DFT results

## sodium ferrite (space group C2/m)
GGA-PBE results
unit-cell parameter a: 5.373 angstrom
b-axis length: 3.013 angstrom
cell length c: 5.664 angstrom